{"compound": "O8PbSr6", "space_group": "Fm-3m, cubic", "method": "HSE06", "calculated Eg (direct) [eV]": 3.059}
{"compound": "GeTiZr", "space_group": "P4/nmm, tetragonal", "method": "HSE06", "density of states N(E) averaged over approximately EF ± 0.4 eV [states/eV per atom]": 0.657, "highest Γ-point phonon frequency of the simulation cell [cm⁻¹]": 280.5}
{"compound": "Al5LaY4", "space_group": "P4/mmm, tetragonal", "system": "constrained to the Y4ScAl5 lattice", "method": "r²SCAN", "density of states N(E) averaged over approximately EF ± 0.2 eV [states/eV per atom]": 0.307}
{"compound": "lithium peroxide (LiO)", "space_group": "C2/m, monoclinic", "system": "uniaxial [010] strain of -3.6%, laterally clamped", "method": "LDA", "E(ε) − E(0) [meV/atom]": 5.343, "uniaxial stress (+ tensile, − compressive) [GPa]": -5.258}
{"compound": "CNNbTi", "space_group": "P-6m2, hexagonal", "method": "optB88-vdW", "volume [Å3/atom]": 11.0}
{"compound": "Al3AsSb2Se3Zn3", "space_group": "Cm, monoclinic", "method": "HSE06", "ρ [g/cc]": 4.568, "average distance from each atom to its closest neighbor [Å]": 2.486, "cell length a [Å]": 7.206, "cell length b [Å]": 12.49, "unit-cell parameter c [Å]": 7.140, "β (conventional cell) [degrees]": 109.6}
{"compound": "NiSe4Te", "space_group": "P-1, triclinic", "method": "PBEsol", "remark": "doubtful: it includes the strain energy of another functional's geometry", "heat of formation [eV atom⁻¹]": -0.04}
{"compound": "Cu2MgSe2", "space_group": "R-3m, rhombohedral", "method": "TASK", "CBM effective mass [m₀]": 0.15}
{"compound": "Ta2O5", "space_group": "Cmmm", "system": "+5.4% shear strain between [100] and [010]", "method": "r²SCAN", "E(ε) − E(0) [meV/atom]": 1.944, "τ [GPa]": 0.867}
{"compound": "Ca2Pt3Rh", "space_group": "R-3m, rhombohedral", "method": "r²SCAN", "cell length a [Å]": 5.386, "unit-cell parameter c [Å]": 13.14, "ρ [g/cc]": 11.60, "average distance from each atom to its closest neighbor [Å]": 2.837}
{"compound": "N2TaV", "space_group": "Pmma, orthorhombic", "method": "MACE-MPA-0 (machine-learned potential)", "remark": "without LO-TO splitting", "highest phonon wavenumber at q = 0 (without LO–TO splitting) [cm⁻¹]": 488}
{"compound": "CuSi2Y3Zn3", "space_group": "P-62m, hexagonal", "method": "PET-OMat-S (machine-learned potential)", "volume [Å3/atom]": 18.9}
{"compound": "AgS3ScSr", "space_group": "Cmcm, orthorhombic", "method": "r²SCAN", "frequency of the lowest Γ-point optical mode (negative values denote imaginary frequencies) [cm⁻¹]": 48.29, "⟨ε∞⟩": 6.595, "static refractive index n(0) averaged over directions": 2.568}
{"compound": "In2MgN4Zr", "space_group": "I-42m, tetragonal", "method": "mBEEF", "volume [Å3/atom]": 14.9}
{"compound": "AgAu", "space_group": "Pmma, orthorhombic", "method": "PBEsol+D3(BJ)", "density of states N(E) averaged over approximately EF ± 0.4 eV [states/eV per atom]": 0.269}
{"compound": "Cl6CsInNa2", "space_group": "R3, rhombohedral", "method": "HSE06", "ρ [g/cc]": 2.838, "average distance from each atom to its closest neighbor [Å]": 2.673, "cell length a [Å]": 7.202, "unit-cell parameter c [Å]": 19.79, "average nearest-neighbor distance at the 6-coordinate Na site [Å]": 2.881}